trigonal Al2 As1 Ga6 P7 in P3m1 was studied in DFT-r2SCAN, where its average electron effective mass equals 0.30 mₑ.
KCrSSe in R3m was studied in DFT-PBE, where its average electron effective mass equals 0.47 mₑ.